compound, system, functional, remark, quadrupole coupling C_Q of ⁷¹Ga [MHz]
amorphous ternary oxide containing gallium and zinc in a mole ratio of 5 to 1, "Ga atom (bonded to 5 O; 3.36 Å from the defect) at an O vacancy (charge +2; the missing O was bonded to 3 Ga; nearest metals Ga at 1.7 Å, Ga at 2.4 Å, Ga at 2.7 Å, Ga at 2.9 Å and Ga at 3.2 Å)", HSE06 on r²SCAN geometries, such values missed their lab check; a learned potential made the glass, 22.2
amorphous In-Ga oxide (In:Ga = 1:5), "Ga atom (bonded to 4 O; 3.86 Å from the defect) at an O vacancy with one H 3.2 Å away (charge -1; as H on metal; the missing O was bonded to 3 Ga; the metals nearest to the vacant site are Ga at 1.6 Å, In at 1.8 Å, Ga at 2.1 Å, Ga at 3.1 Å and Ga at 3.4 Å)", HSE06 on r²SCAN geometries, "such values missed their lab check; a learned potential made the glass; metals trap two of the electrons, and in HSE06 such forms are almost never as stable as charge +1", 7.3